DFT results

* Ba₃Rh₂Zn [No. 14]: DFT (r2SCAN) electronic DOS at the Fermi energy 0.33 per eV per atom
* HfZr3S6 [C2/m]: DFT (r2SCAN) electronic DOS at the Fermi energy 0.45 per eV per atom
* Sr3Zn2In9 [Immm]: DFT (r2SCAN) electronic DOS at the Fermi energy 0.37 per eV per atom
* MoPt₃ [No. 59]: DFT (r2SCAN) electronic DOS at the Fermi energy 0.71 per eV per atom